{"compound": "CeRu2Si2", "space_group": "I4/mmm", "system": "-2% uniaxial strain along [100]", "method": "PBEsol", "net magnetization [Bohr magnetons per atom]": 0.0}